Q: What does PET-OMat-S (machine-learned potential) give for KCdSb [P4/nmm] ((001) biaxial strain, ε = +3%) (remark: without LO-TO splitting)?
A: The top optical phonon is 126 cm-1.

Q: What does MACE-MPA-0 (machine-learned potential) give for Y3Sc2AlN6 [P3m1] (remark: without LO-TO splitting)?
A: The top optical phonon is 615 cm-1.

Task: estimate the Stillinger-Weber (force field) result for ordered Hg0.5Zn0.5S0.5Se0.5 [R3m] (remark: without LO-TO splitting).
Answer: top optical phonon 425 cm-1

Q: What does GGA-PBEsol give for Sn2SeO3 [R-3m] (remark: without LO-TO splitting)?
A: The top optical phonon is 532 cm-1.

Q: What does MACE-MPA-0 (machine-learned potential) give for LiAgO [F-43m] (remark: without LO-TO splitting)?
A: The top optical phonon is 256 cm-1.

Task: estimate the r²SCAN result for Ga2AlSb3 [P3m1] (remark: without LO-TO splitting).
Answer: top optical phonon 324 cm-1

Task: estimate the PET-OMat-S (machine-learned potential) result for CoPdNi2Ge4 [Pm] (remark: without LO-TO splitting).
Answer: top optical phonon 272 cm-1

Q: What does PET-OMAD-S (machine-learned potential) give for ZnAl7 [P4/mmm] (remark: without LO-TO splitting)?
A: The top optical phonon is 303 cm-1.

Task: estimate the GGA-PBEsol result for TiO2 [P42/nmc] (remark: without LO-TO splitting).
Answer: top optical phonon 674 cm-1
In the lab, TiO2 (rutile, P42/mnm) shows a highest zone-centre phonon of 826 cm⁻¹ (single crystal, B2g mode).

Task: estimate the PET-OMat-S (machine-learned potential) result for a sheet of InGaSe2 (+1.6% uniaxial strain in its plane, at right angles to a shortest lattice vector) (remark: without LO-TO splitting).
Answer: top optical phonon 250 cm-1

Task: estimate the RPBE result for double perovskite Ba2ScNbO6 [Fm-3m] (remark: without LO-TO splitting).
Answer: top optical phonon 740 cm-1

Task: estimate the GGA-PBEsol result for RhPd [P4/mmm] (remark: without LO-TO splitting).
Answer: top optical phonon 233 cm-1

Q: What does DFT-LDA give for ordered Cd0.5Zn0.5S [P-4m2] (-1% uniaxial strain parallel to [110]) (remark: without LO-TO splitting)?
A: The top optical phonon is 318 cm-1.

Q: What does GGA-PBEsol give for hcp Pd [P63/mmc] (remark: without LO-TO splitting)?
A: The top optical phonon is 224 cm-1.

Task: estimate the SevenNet-0 (machine-learned potential) result for ordered Ga0.5Al0.5Sb [R3m] (remark: without LO-TO splitting).
Answer: top optical phonon 280 cm-1

Q: What does MACE-MPA-0 (machine-learned potential) give for GeSe2 [I-42d] (remark: without LO-TO splitting)?
A: The top optical phonon is 251 cm-1.